Calculated properties

TaIr₃Si₂ (No. 123) by PBEsol => elastic modulus C33 440.0 GPa, elastic modulus C44 122.5 GPa, isotropic Poisson ratio (VRH) 0.314, polycrystalline longitudinal sound velocity 5.275 km s⁻¹, transverse elastic wave velocity in the polycrystal 2.748 km s⁻¹, Debye temperature from elastic wave velocities 381.7 K
Zr₆PtPd (No. 139) by PBEsol => elastic modulus C33 136.8 GPa, elastic modulus C44 73.82 GPa, isotropic Poisson ratio (VRH) 0.324, polycrystalline longitudinal sound velocity 4.650 km s⁻¹, transverse elastic wave velocity in the polycrystal 2.373 km s⁻¹, Debye temperature from elastic wave velocities 291.8 K
Sc₂GeSe (No. 123) by r²SCAN => elastic modulus C33 205.3 GPa, elastic modulus C44 42.96 GPa, isotropic Poisson ratio (VRH) 0.255, polycrystalline longitudinal sound velocity 5.599 km s⁻¹, transverse elastic wave velocity in the polycrystal 3.211 km s⁻¹, Debye temperature from elastic wave velocities 386.7 K
Cd₅S₄Se (No. 166) by PBEsol => elastic modulus C33 124.8 GPa, elastic modulus C44 40.17 GPa, isotropic Poisson ratio (VRH) 0.306, polycrystalline longitudinal sound velocity 4.523 km s⁻¹, transverse elastic wave velocity in the polycrystal 2.389 km s⁻¹, Debye temperature from elastic wave velocities 292.2 K